{"formula": "hexagonal As4Ca3P2Sr3", "sg": "No. 189", "xc": "MACE-MPA-0 (machine-learned potential)", "elastic constant C44 [GPa]": 26.01, "Poisson's ratio (Hill average)": 0.252, "longitudinal speed of sound in a polycrystal [km/s]": 4.664, "transverse speed of sound in a polycrystal [km/s]": 2.685, "elastic Debye temperature [K]": 292.6}
{"formula": "orthorhombic HgMg3SSe3", "sg": "No. 38", "xc": "r²SCAN", "hole mass (harmonic mean over directions) [m_e]": 0.439, "highest zone-centre vibration of the computed cell [cm⁻¹]": 329.6}
{"formula": "orthorhombic Pb2SSe2Zn", "sg": "No. 44", "xc": "HSE", "volume [Å³/atom]": 24.9}
{"formula": "AuAgCu", "sg": "Imm2", "xc": "r²SCAN", "lattice constant b [Å]": 3.620, "lattice constant c [Å]": 8.950, "density [g/cm³]": 13.14, "mean distance to the nearest neighbour [Å]": 2.699}
{"formula": "tetragonal As4Ga5Sb", "sg": "No. 119", "xc": "GGA-PBEsol", "elastic constant C44 [GPa]": 49.73, "Poisson's ratio (Hill average)": 0.246, "Vickers hardness (empirical estimate) [GPa]": 6.010, "longitudinal speed of sound in a polycrystal [km/s]": 4.687, "transverse speed of sound in a polycrystal [km/s]": 2.722, "elastic Debye temperature [K]": 312.6}
{"formula": "cubic Ru2SiV", "sg": "No. 225", "case": "under an applied pressure of 7.5 GPa", "xc": "r²SCAN", "remark": "not the ground state", "net magnetic moment [μB/atom]": 0.25}
{"formula": "cubic C2P4Si", "sg": "No. 224", "xc": "GGA-PBEsol", "volume [Å³/atom]": 52.5}
{"formula": "monoclinic Ga4N3P", "sg": "No. 8", "xc": "LDA", "volume [Å³/atom]": 13.4}